Calculated properties

Si2GeO6 (space group No. 5) | LDA | cell volume per atom 12 A^3/atom